Calculated properties

ordered CaMg₀.₅Zn₀.₅ in Cmcm / DFT-r2SCAN / zinc 3d occupation number per atom: 10 / centre of gravity of the occupied Zn 3d states with respect to the Fermi energy: -7.13 eV
Ba₃Ag₂Zn₂Sb₄ in P3̄m1 / r2SCAN+rVV10 / barium 5p occupation number per atom: 6.0 / centre of gravity of the occupied Ba 5p states with respect to the Fermi energy: -13.92 eV / silver 4d occupation number per atom: 9.9 / centre of gravity of the occupied Ag 4d states with respect to the Fermi energy: -5.13 eV / zinc 3d occupation number per atom: 10 / centre of gravity of the occupied Zn 3d states with respect to the Fermi energy: -7.59 eV
Y5Pt2In in I4/mcm / DFT-r2SCAN / yttrium 4d occupation number per atom: 2.0 / centre of gravity of the occupied Y 4d states with respect to the Fermi energy: -1.99 eV / platinum 5d occupation number per atom: 9.0 / centre of gravity of the occupied Pt 5d states with respect to the Fermi energy: -3.72 eV / indium 5s occupation number per atom: 1.2 / centre of gravity of the occupied In 5s states with respect to the Fermi energy: -5.69 eV
Sr₃In₂Ge₄ in C2/m / DFT-r2SCAN / indium 5s occupation number per atom: 1.1 / centre of gravity of the occupied In 5s states with respect to the Fermi energy: -6.17 eV / indium 5p occupation number per atom: 2.1 / centre of gravity of the occupied In 5p states with respect to the Fermi energy: -3.87 eV / germanium 4s occupation number per atom: 1.5 / centre of gravity of the occupied Ge 4s states with respect to the Fermi energy: -8.36 eV
NaMgIrH6 in P-43m / DFT-r2SCAN / iridium 5d occupation number per atom: 8.2 / occupied Ir 5d band centre relative to the VBM: -1.38 eV / hydrogen 1s occupation number per atom: 1.3 / occupied H 1s band centre relative to the VBM: -2.45 eV
La8SnBi5 in I-4 / r2SCAN+rVV10 / lanthanum 5d occupation number per atom: 2.1 / centre of gravity of the occupied La 5d states with respect to the Fermi energy: -1.98 eV / lanthanum 4f occupation number per atom: 0.1 / centre of gravity of the occupied La 4f states with respect to the Fermi energy: -1.55 eV / tin 5s occupation number per atom: 1.3 / centre of gravity of the occupied Sn 5s states with respect to the Fermi energy: -7.05 eV
BaAu₅Sn₂ in Immm / DFT-r2SCAN / tin 5p occupation number per atom: 3.1 / centre of gravity of the occupied Sn 5p states with respect to the Fermi energy: -3.24 eV
Y₂Cu₃Zn₅ in P4̄m2 / DFT-r2SCAN / yttrium 4d occupation number per atom: 2.5 / centre of gravity of the occupied Y 4d states with respect to the Fermi energy: -2.18 eV / copper 3d occupation number per atom: 9.8 / centre of gravity of the occupied Cu 3d states with respect to the Fermi energy: -3.22 eV / zinc 3d occupation number per atom: 10 / centre of gravity of the occupied Zn 3d states with respect to the Fermi energy: -7.46 eV
CsAgHfTe₂Se in P2₁/m / r2SCAN+rVV10 / cesium 5p occupation number per atom: 6.0 / occupied Cs 5p band centre relative to the VBM: -9.32 eV / silver 4d occupation number per atom: 9.9 / occupied Ag 4d band centre relative to the VBM: -4.69 eV / hafnium 5d occupation number per atom: 2.7 / tellurium 5s occupation number per atom: 1.8
La4YTe5 in I4/mmm / r2SCAN+rVV10 / tellurium 5p occupation number per atom: 4.4 / centre of gravity of the occupied Te 5p states with respect to the Fermi energy: -4.12 eV
MgAu₄Bi₅ in C2/m / r2SCAN+rVV10 / gold 5d occupation number per atom: 9.7 / centre of gravity of the occupied Au 5d states with respect to the Fermi energy: -4.92 eV / bismuth 6s occupation number per atom: 1.9 / centre of gravity of the occupied Bi 6s states with respect to the Fermi energy: -11.02 eV / bismuth 6p occupation number per atom: 3.3 / centre of gravity of the occupied Bi 6p states with respect to the Fermi energy: -3.02 eV
Au4GeBi2 in P21/m / DFT-r2SCAN / gold 5d occupation number per atom: 9.7 / centre of gravity of the occupied Au 5d states with respect to the Fermi energy: -4.58 eV / germanium 4s occupation number per atom: 1.7 / centre of gravity of the occupied Ge 4s states with respect to the Fermi energy: -8.54 eV / germanium 4p occupation number per atom: 2.8 / centre of gravity of the occupied Ge 4p states with respect to the Fermi energy: -3.53 eV
Ca₂Pd₃AuAl₄ in P4̄m2 / DFT-r2SCAN / palladium 4d occupation number per atom: 9.4 / centre of gravity of the occupied Pd 4d states with respect to the Fermi energy: -3.72 eV / gold 5d occupation number per atom: 9.6 / centre of gravity of the occupied Au 5d states with respect to the Fermi energy: -5.64 eV / aluminum 3p occupation number per atom: 2.3 / centre of gravity of the occupied Al 3p states with respect to the Fermi energy: -2.95 eV
Fe2P2O7 in P-1 / r2SCAN+U / iron 3d occupation number per atom: 6.2 / occupied Fe 3d band centre relative to the VBM: -3.22 eV / phosphorus 3p occupation number per atom: 0.9 / occupied P 3p band centre relative to the VBM: -6.87 eV / oxygen 2p occupation number per atom: 4.9 / occupied O 2p band centre relative to the VBM: -4.70 eV
Li₂PtSi₃ in P6₃/mmc / DFT-r2SCAN / platinum 5d occupation number per atom: 8.9 / centre of gravity of the occupied Pt 5d states with respect to the Fermi energy: -5.11 eV / silicon 3p occupation number per atom: 3.1 / centre of gravity of the occupied Si 3p states with respect to the Fermi energy: -4.61 eV
FrRbTe in Pnma / r2SCAN+rVV10 / rubidium 4p occupation number per atom: 6.0 / occupied Rb 4p band centre relative to the VBM: -11.02 eV / tellurium 5s occupation number per atom: 1.8 / occupied Te 5s band centre relative to the VBM: -8.88 eV / tellurium 5p occupation number per atom: 5.3 / occupied Te 5p band centre relative to the VBM: -0.35 eV
La2NpO6 in C2/m / r2SCAN+U / lanthanum 5d occupation number per atom: 1.1 / occupied La 5d band centre relative to the VBM: -2.60 eV / lanthanum 4f occupation number per atom: 0.2 / occupied La 4f band centre relative to the VBM: -1.63 eV / neptunium 6d occupation number per atom: 1.5 / occupied Np 6d band centre relative to the VBM: -4.19 eV
KSmHP₃O₁₀ in P1̄ / DFT-r2SCAN / potassium 3p occupation number per atom: 6.0 / occupied K 3p band centre relative to the VBM: -10.81 eV / samarium 5d occupation number per atom: 1.1 / occupied Sm 5d band centre relative to the VBM: -3.33 eV / hydrogen 1s occupation number per atom: 0.4 / occupied H 1s band centre relative to the VBM: -7.16 eV
Fe3(PO4)2(OH)3 in Pbcn / r2SCAN+U / oxygen 2p occupation number per atom: 5.1 / occupied O 2p band centre relative to the VBM: -3.25 eV
Ag2GaAl6 in Immm / DFT-r2SCAN / aluminum 3p occupation number per atom: 2.2 / centre of gravity of the occupied Al 3p states with respect to the Fermi energy: -4.43 eV
Y6C3SeS2 in C2/m / DFT-r2SCAN / yttrium 4d occupation number per atom: 1.8 / carbon 2p occupation number per atom: 3.4 / occupied C 2p band centre relative to the VBM: -1.01 eV / selenium 4p occupation number per atom: 4.7 / occupied Se 4p band centre relative to the VBM: -3.39 eV / sulfur 3p occupation number per atom: 4.8
MgCo₆As₃P in Amm2 / DFT-r2SCAN / cobalt 3d occupation number per atom: 8.0 / centre of gravity of the occupied Co 3d states with respect to the Fermi energy: -2.05 eV / arsenic 4s occupation number per atom: 1.6 / centre of gravity of the occupied As 4s states with respect to the Fermi energy: -12.52 eV / arsenic 4p occupation number per atom: 3.8 / centre of gravity of the occupied As 4p states with respect to the Fermi energy: -5.04 eV
Ca6Sb2AsP in P21/c / r2SCAN+rVV10 / antimony 5s occupation number per atom: 1.8 / occupied Sb 5s band centre relative to the VBM: -8.01 eV / antimony 5p occupation number per atom: 4.9 / occupied Sb 5p band centre relative to the VBM: -1.07 eV / arsenic 4s occupation number per atom: 1.8 / occupied As 4s band centre relative to the VBM: -9.48 eV
Cu₃S₂ in Cm / DFT-r2SCAN / copper 3d occupation number per atom: 9.7 / centre of gravity of the occupied Cu 3d states with respect to the Fermi energy: -2.42 eV / sulfur 3p occupation number per atom: 4.9 / centre of gravity of the occupied S 3p states with respect to the Fermi energy: -4.16 eV
La₈Si₅ON₁₄ in P1̄ / DFT-r2SCAN / lanthanum 5d occupation number per atom: 1.3 / occupied La 5d band centre relative to the VBM: -2.35 eV / lanthanum 4f occupation number per atom: 0.2 / occupied La 4f band centre relative to the VBM: -1.49 eV / silicon 3p occupation number per atom: 1.0 / occupied Si 3p band centre relative to the VBM: -4.12 eV
Nb3B2As in P63/mmc / DFT-r2SCAN / niobium 4d occupation number per atom: 4.1 / centre of gravity of the occupied Nb 4d states with respect to the Fermi energy: -3.11 eV / boron 2p occupation number per atom: 2.4 / centre of gravity of the occupied B 2p states with respect to the Fermi energy: -2.94 eV / arsenic 4s occupation number per atom: 1.5 / centre of gravity of the occupied As 4s states with respect to the Fermi energy: -11.72 eV
BaPdAuSn2 in P4/nmm / DFT-r2SCAN / barium 5p occupation number per atom: 6.0 / centre of gravity of the occupied Ba 5p states with respect to the Fermi energy: -13.70 eV / palladium 4d occupation number per atom: 9.4 / centre of gravity of the occupied Pd 4d states with respect to the Fermi energy: -3.13 eV / gold 5d occupation number per atom: 9.7 / centre of gravity of the occupied Au 5d states with respect to the Fermi energy: -4.94 eV
C2H12Cl2N8O10Sr in P-1 / r2SCAN+rVV10 / hydrogen 1s occupation number per atom: 0.5 / occupied H 1s band centre relative to the VBM: -6.91 eV / chlorine 3p occupation number per atom: 1.4 / occupied Cl 3p band centre relative to the VBM: -7.98 eV
Hf₂Co₂Si in Cmmm / DFT-r2SCAN / hafnium 5d occupation number per atom: 3.1 / centre of gravity of the occupied Hf 5d states with respect to the Fermi energy: -2.59 eV / cobalt 3d occupation number per atom: 7.9 / centre of gravity of the occupied Co 3d states with respect to the Fermi energy: -2.20 eV / silicon 3p occupation number per atom: 3.0 / centre of gravity of the occupied Si 3p states with respect to the Fermi energy: -3.41 eV
Sc₆Zn₂Al in Immm / DFT-r2SCAN / scandium 3d occupation number per atom: 1.9 / centre of gravity of the occupied Sc 3d states with respect to the Fermi energy: -1.11 eV / zinc 3d occupation number per atom: 9.9 / centre of gravity of the occupied Zn 3d states with respect to the Fermi energy: -7.31 eV / aluminum 3p occupation number per atom: 3.0 / centre of gravity of the occupied Al 3p states with respect to the Fermi energy: -1.92 eV
Rh₃PdGa₂ in Pmc2₁ / DFT-r2SCAN / rhodium 4d occupation number per atom: 8.3 / centre of gravity of the occupied Rh 4d states with respect to the Fermi energy: -2.46 eV / palladium 4d occupation number per atom: 9.2 / centre of gravity of the occupied Pd 4d states with respect to the Fermi energy: -3.17 eV / gallium 4s occupation number per atom: 1.1 / centre of gravity of the occupied Ga 4s states with respect to the Fermi energy: -7.27 eV
Y3Zn4Al7 in C2/m / DFT-r2SCAN / yttrium 4d occupation number per atom: 2.5 / centre of gravity of the occupied Y 4d states with respect to the Fermi energy: -2.20 eV / zinc 3d occupation number per atom: 9.9 / centre of gravity of the occupied Zn 3d states with respect to the Fermi energy: -7.83 eV / aluminum 3p occupation number per atom: 2.5 / centre of gravity of the occupied Al 3p states with respect to the Fermi energy: -3.28 eV